{"compound": "GaN", "space_group": "P6_3mc", "system": "Ga-site Zn at an a+c mixed threading dislocation (TMD), 1/3⟨11-23⟩ dislocation on (1-100), line parallel to [0001], energetically preferred core among those found, defect–defect distance along the line 10.4 Å", "method": "r2SCAN", "d_NN(Zn) at the dislocation core, q = -1 [Å]": 1.91, "Löwdin Q(Zn), core site, charge state -1 [e]": 1.49, "distance from the dislocation core center to the most stable site, q = -1 [Å]": 4.6, "excess Voronoi volume, in the undecorated dislocation core, of the lowest-energy site for defect charge -1 [%]": 8.5}